{"formula": "(In₂O₃)₀.₆₇(Ga₂O₃)₀.₃₃ glass", "xc": "r²SCAN+rVV10", "remark": "a learned potential made the glass; this method failed its lab check; its conductivities tend to be low", "AF thermal conductivity at 600 K [W/(m K)]": 0.852}
{"formula": "90.1SiO₂·9.9Y₂O₃ glass", "xc": "r²SCAN+rVV10", "remark": "a learned potential made the glass; this method failed its lab check; its conductivities tend to be low", "AF thermal conductivity at 600 K [W/(m K)]": 0.967}
{"formula": "amorphous C95H5 at 3.254 g/cm³", "xc": "r²SCAN+rVV10", "remark": "a learned potential made the glass; the glass is under strong stress; this method failed its lab check; its conductivities tend to be low", "AF thermal conductivity at 600 K [W/(m K)]": 3.87}
{"formula": "Si₃₇C₃₈H₂₅ glass (1.793 g/cc)", "xc": "r²SCAN+rVV10", "remark": "a learned potential made the glass; this method failed its lab check; its conductivities tend to be low", "AF thermal conductivity at 100 K [W/(m K)]": 0.291, "AF thermal conductivity at 150 K [W/(m K)]": 0.428, "AF thermal conductivity at 200 K [W/(m K)]": 0.528, "AF thermal conductivity at 250 K [W/(m K)]": 0.600, "AF thermal conductivity at 400 K [W/(m K)]": 0.721, "AF thermal conductivity at 500 K [W/(m K)]": 0.761}